Calculated properties

Within RPBE//rev-vdW-DF2, C2H2(a) → CHC(a) + H(a) on the Mo(110) surface with a preadsorbed oxygen density of 10.7 atoms/nm² (in-plane cell area 1.12 nm²) (remark: the layer has a lower arrangement that the search missed; the layer rearranges into a higher form than its reference, and a lower one may exist) is found to have an activation barrier from the adsorbed reactant of 1.62 eV and an energy of the transition state less that on the clean surface, both relative to the gas of 1.27 eV.
Within rev-vdW-DF2, the bond scission of adsorbed CH3CH2CH2CH3 that gives CH3CH2CH2CH2* and H* on ruthenium (10-15) (remark: this method missed its lab check) is found to have an activation barrier from the adsorbed reactant of 0.46 eV and an energy of the transition state relative to the gas-phase reactant of -0.34 eV.
the reaction Ir(EtCp)(cod)* → Ir(EtCp)* + cod* on Ir(111) (cod: 1,5-cyclooctadiene) was studied in RPBE//rev-vdW-DF2 (remark: DFT didn't follow the whole path; the reactant is unbound in this method, so this means little), where its activation barrier from the adsorbed reactant equals 2.43 eV.